compound	case	functional	remark	result
hydrogenated amorphous silicon nitride (SiN:H) with 20% H (modelled as Si44N62H26)	one Ar atom, at one cell's lowest site, centred 2.73 Å from the nearest atom of the undisturbed glass, closest contact Ar to H 2.73 Å	PBE0-D3(BJ) on r2SCAN+rVV10 geometries	not checked against measurements; the glass is a bond-switching model	solution energy (from the free gas, negative if bound) -0.31 eV
V_O near the a-Al₂O₃/bixbyite-In₂O₃(001) interface	0.1 Å into the bixbyite In2O3 from interface 2, total charge 0, reaction: the O vacancy + H2 → 2 H on its cations	hybrid DFT (HSE06)	one path at one site in one model; may include a change elsewhere in the stack; more than one step, with one saddle converged; not checked against measurements	forward barrier 1.15 eV; reverse barrier 1.70 eV
separation of gas-phase Hf(OH) into neutral Hf and OH fragments	-	PBE0-D3(BJ)//ωB97X-D3(BJ)	not checked against measurements; an atom's spin-orbit lowering may be too small	bond dissociation energy at 0 K 5.55 eV
otherwise H-covered Si(110)	reaction SiF4(g) → SiF3* + F* (dissociative adsorption) at two bonded surface atoms (bare Si and bare Si), 1.25 nm² cell	HSE06-D3(BJ)//r2SCAN+rVV10 with a ωB97M-V cluster correction	not checked against measurements	adsorption energy before reaction (negative if bound) -0.28 eV; reaction energy (from the separated reactants to the product) -1.92 eV
*CH₃I → *CH₃ + *I on TaSi₂(101̄2) (Si-terminated)	-	RPBE//rev-vdW-DF2	-	activation barrier from the adsorbed reactant 0.77 eV; energy of the transition state relative to the gas-phase reactant 0.78 eV
the reaction Ti(NH)Br3* → TiNBr3* + H* on N/Ti-terminated TiN(100)	-	harmonic transition-state theory on optB88-vdW//rev-vdW-DF2	the same calculation in rev-vdW-DF2 missed its lab check on barriers	log10 of the forward rate constant in s⁻¹ (200 °C) -3.5; log10 of the forward rate constant in s⁻¹ (300 °C) -0.7; log10 of the forward rate constant in s⁻¹ (400 °C) 1.3; log10 of the backward rate constant in s⁻¹ (300 °C, per site at unit coverages) 6.6
filled skutterudite Ru₄SrSb₁₂	r2SCAN-relaxed structure	DFT (r2SCAN)	-	product ρλ of resistivity and mean free path (constant mean free path) 53.4 ×10⁻¹⁶ Ω m²
non-crystalline In-Zn oxide of metal composition In:Zn = 1:2	hydroxyl's O at interstitial H (charge -1; with two electrons trapped on metals)	r2SCAN ΔSCF	a learned potential made the glass; without the cell's charged background, about 0.2 eV higher per unit of positive charge; most sites may ionize in a larger cell; some sites include a lasting rearrangement of the glass; most sites are probably less stable than at charge +1	core-level O 1s binding-energy shift (relative to its element's mean in the defect-free film, mean over 8 sites) 1.16 eV; core-level O 1s binding-energy shift (relative to its element's mean in the defect-free film, lowest of 8 sites) 0.57 eV; core-level O 1s binding-energy shift (relative to its element's mean in the defect-free film, highest of 8 sites) 2.10 eV
gas-phase reaction BBr3 + H2S → BBr2(SH) + HBr	-	CCSD(T)//PBE0-D3(BJ)	not checked against measurements	reaction enthalpy at 298 K -5.6 kJ/mol
reaction AcOH(g) → OAc(g) + H(g)	parent molecule: acetic acid	CCSD(T)//ωB97X-D3(BJ)	not checked against measurements	bond dissociation energy at 0 K 4.67 eV
F-atom loss on electron ionization of gaseous CF₃OH (products: CF₂OH⁺ + F + 2 e⁻)	parent molecule: trifluoromethanol	CCSD(T)//ωB97X-D3(BJ)	-	thermochemical threshold energy at 0 K 13.27 eV
cyclo[C(CF3)CHC(CF3)OSiO] adsorbed on Ir(211)	-	optB88-vdW//rev-vdW-DF2	the same calculation in rev-vdW-DF2 missed its lab check	formation energy (against HF(g), CH4(g), H2O(g), SiH4(g) and H2(g)) 4.79 eV